Task: estimate the PET-OMat-S (machine-learned potential) result for an As-for-Te substitution (As_Te) in a sheet of WSTe (1 in 12).
Answer: substitution energy 0.20 eV

Task: estimate the hybrid DFT (HSE06) result for Zn substituting for Ni in Ni2GaSi (space group P4/mmm) (1 in 16).
Answer: substitution energy 2.37 eV

Q: What does DFT (LDA) give for a Cd-for-Bi substitution (Cd_Bi) in LaCu₂BiO₂Se₂ (space group P4mm) (1 in 4) (remark: doubtful: it includes the strain energy of another functional's geometry)?
A: The substitution energy is 0.50 eV.

Task: estimate the DFT (r2SCAN) result for a Li-for-Mg substitution (Li_Mg) in MgLa₂MnO₆ (space group R3̄) (1 in 4).
Answer: substitution energy 3.45 eV